Calculated properties

Zr2S3Te (C2/m), Br substituting for S (site 2 of 3), 1 in 18 by rVV10 -> ΔE_sub 0.1 eV